crystal & symmetry & theory & bulk elastic modulus [GPa] \\
\hline
Ba4AlSi3 & Pmm2 & r2SCAN meta-GGA & 31 \\
huntite-type TmAl3(BO3)4 & - & r2SCAN meta-GGA & 209 \\
Ba2Cu3O4Br2 & I4/mmm & r2SCAN meta-GGA & 56 \\
Pt7InGe2 & I4/mmm & r2SCAN meta-GGA & 208 \\